DFT results

barium digermanate (space group No. 2) was studied in PBEsol, where its elastic Debye temperature equals 435.2 K.
NaLiSn2Br6 (space group R3) was studied in r²SCAN, where its elastic Debye temperature equals 109.3 K.
Ra₂YSbO₆ (space group No. 225) was studied in r²SCAN, where its elastic Debye temperature equals 430.0 K.
RbAlSi (space group P-6m2) was studied in AM05, where its elastic Debye temperature equals 316.5 K.
Within PBEsol, Li₂HgSiSe₂Te₂ (space group No. 42) is found to have an elastic Debye temperature of 171.5 K.
Sc₂CdO₄ (space group No. 160) was studied in PBEsol, where its elastic Debye temperature equals 381.1 K.
Hf₂ZrAg (space group No. 123) was studied in PBEsol, where its elastic Debye temperature equals 259.2 K.
Ba4N2HI (space group R-3m) was studied in HSE06, where its elastic Debye temperature equals 205.9 K.
CsRbLi₂Hg₂Te₄ (space group No. 35) was studied in PET-MAD-S 1.6 (machine-learned potential), where its elastic Debye temperature equals 117.3 K.
Within PBEsol, SnZn₃TeSe₃ (space group No. 6) is found to have an elastic Debye temperature of 162.3 K.
GaAlB₂N₄ (space group No. 6) was studied in PET-OMAD-S (machine-learned potential), where its elastic Debye temperature equals 1018 K.
Sc₃In₂YN₆ (space group No. 10) was studied in PBEsol, where its elastic Debye temperature equals 633.0 K.